First-principles data

formula, system, method, result
gaseous ZnCl2(SMe2)⁺, "doublet, in loosely held pieces, cation of: dichloro(dimethyl sulfide)zinc", ωB97X-D3(BJ), minimum Zn-Cl distance 2.060 Å; distance between Zn and S 4.327 Å
gaseous ZnCl2(PMe3)⁺, "doublet, in loosely held pieces, cation of: dichloro(trimethylphosphine)zinc", ωB97X-D3(BJ), minimum Zn-Cl distance 2.066 Å; distance between Zn and P 5.880 Å